DFT results

a-Ga-Zn-O (cation ratio Ga:Zn = 1:2), O atom (bonded to 2 Ga and 2 Zn; 3.71 Å from the defect) at an O vacancy (charge +2; the missing O was bonded to 4 Zn; nearest metals Zn at 2.2 Å, Zn at 2.6 Å, Zn at 3.0 Å, Ga at 3.1 Å and Zn at 3.2 Å) / HSE06 on r2SCAN geometries (remark: such values missed their lab check; a learned potential made the glass) / ¹⁷O quadrupolar coupling constant C_Q 2.17 MHz
monoclinic HfO2 (P21/c), S atom occupying an O lattice site (S_{O}), charge -1, spin 1/2, on the O site with 3 Hf at a mean 2.08 Å, about C1 symmetry, nucleus: O with 4 Hf at 2.13 to 2.27 Å, 2.14 Å from the atom with the most spin / HSE06 hybrid DFT / Fermi contact hyperfine coupling a_iso of ¹⁷O 0.60 MHz / uniaxial hyperfine constant b of the oxygen-17 nucleus (A∥ = a + 2b) -6.16 MHz / eQV_zz/h at the ¹⁷O nucleus -0.35 MHz / asymmetry parameter η 0.55 / spin density integrated over the atom's Voronoi cell 0.075 electrons / p-projected spin magnetization within the atom's PAW sphere 0.014 electrons
α-cristobalite SiO2(101) surface with 4.9 single silanol groups per nm², Cl atom (bonded to 2 Al) of intact adsorbed Al2Cl6, surface coverage 0.61 nm⁻² / PBEsol ΔSCF on r2SCAN+rVV10 geometries (remark: not checked against measurements; partly dissociated, with a bond stretched by over 18%; at best metastable, as a reacted form is lower) / chlorine 2p3/2 core-electron binding energy shift (ΔCEBE) from Cl bonded to 2 Al in gaseous Al2Cl6 -1.36 eV
reactant complex for MoOF4(g) + SiH3NHSiH3(g) → MoO(N(SiH3)2)F3(g) + HF(g), singlet; second reactant: a molecular model of an imide bridge; surface modeled: silicon nitride / PW6B95-D3(BJ)//ωB97X-D3(BJ) (remark: not checked against measurements) / enthalpy at 298 K with respect to the infinitely separated reactants -62.7 kJ/mol